First-principles data

crystal & space group & method & crystal density [g/cm^3] & energy relative to the most stable decomposition products [meV per atom] & cohesive energy E_c [eV atom⁻¹] & DOS at E_F [per eV per atom] \\
\hline
LiRh6BeP3 & P-6m2 & DFT-r2SCAN & 8.31 & 95 & 5.10 & 0.42 \\